Computed values

Within M06-SX, ordered InAl$_{0.5}$Ga$_{0.5}$BN$_3$ (P1) is found to have a calculated band gap of 3.16 eV.
Li$_2$CdCl$_2$Br$_2$ (Cmmm) (at the lattice parameters of Li$_2$MgCl$_2$Br$_2$) was studied in PBEsol, where its calculated smallest direct gap equals 3.125 eV.
Within PBEsol, ordered NiGa$_{0.5}$Al$_{0.5}$ (P6$_3$/mmc) is found to have a volume of 12.6 Å³ per atom.
LaRh$_2$B$_2$N (I4/mmm) was studied in LAK, where its density of states within about 0.2 eV of the Fermi level equals 0.157 states/eV per atom.
Within r²SCAN, Bi$_5$SbAs$_3$Se$_3$ (Cm) is found to have a volume of 27.4 Å³ per atom.
CdIn$_2$SnO$_6$ (R3) (ε_[1$\bar{1}$00] = -1.5%, uniaxial) was studied in r²SCAN, where its volume equals 12.8 Å³ per atom.
Within PBEsol, ordered YZrZn$_{0.5}$Cd$_{1.5}$ (I4mm) is found to have a longitudinal speed of sound in a polycrystal of 4.107 km/s, a transverse speed of sound in a polycrystal of 2.002 km/s and an elastic Debye temperature of 238.7 K.
Li$_2$CaMgBr$_6$ (R3) was studied in PET-MAD-S 1.6+D3(BJ) (machine-learned potential), where its volume equals 25.3 Å³ per atom.
GeC (R3m) was studied in LAK, where its volume equals 12.4 Å³ per atom.
MoNi (P4/mmm) was studied in PBEsol, where its formation energy equals 0.00 eV per atom.
Within MS-B86bl, Rb2PoCl6 (Fm-3m) is found to have a hole mass (harmonic mean over directions) of 3.518 m_e.
Al$_3$P$_2$Sb (I$\bar{4}$m2) (+1% isotropic strain within the (001) plane) was studied in HSEsol, where its calculated band gap equals 1.60 eV.
Within TPSS, CaRh2Zn2B (P4/mmm) is found to have a formation energy of -0.43 eV per atom.
Within HSE06, K2PdH6 (Fm-3m) is found to have a calculated smallest direct gap of 4.534 eV.
ordered Ga$_{0.5}$Al$_{0.5}$P$_{0.25}$Sb$_{0.5}$As$_{0.25}$ (C2) was studied in HSE06 (remark: doubtful), where its mean electron effective mass equals 0.14 electron masses.
Mg2ZnN2 (I4/mmm) (-3.6% biaxial strain in the (100) plane, other dimensions held) was studied in HSE06, where its calculated band gap equals 0.92 eV.